Simulation summary

a C dangling bond (backed by three Si, a C adatom over a second-layer C) near the interface of nitrided SiO2 on the polar faces of 4H-SiC (0.5 Å into the amorphous SiO2 from interface 1, the Si face, (0001), of 4H-SiC against nitrided SiO2, total charge +1, reaction: C-H + H in a bond of the channel → bare C + H2) was studied in HISS (remark: one path at one site in one model; the bonds that change differ from those named; an end point may not be fully relaxed; the path dips below its end; the same calculation in HSE06 missed its lab check), where its energy of the final state relative to the neutral dangling bond alone, H2 in the gas and a hole at the valence edge of 4H-SiC equals -2.77 eV.